Computed values

According to r2SCAN, LuAs2P [Pm, no. 6] has a Lu-site bond length averaged over the 9 nearest neighbours of 2.964 Å.